Crystal	Space group	Functional	Remark	Highest phonon wavenumber at q = 0 (without LO–TO splitting) [cm-1]
Ti2SSe2Te	P3m1	r2SCAN+rVV10	without LO-TO splitting	347